First-principles data

We ran PBEsol on O at a vacancy of Ni near Ni on Al's site in Ni2Al3 (P-3m1) (replacing one 2d Al atom) (remark: not checked against measurements) and found that its formation energy relative to that of interstitial O next to a vacancy of Al, vacancy on the 2d Al site is -0.67 eV.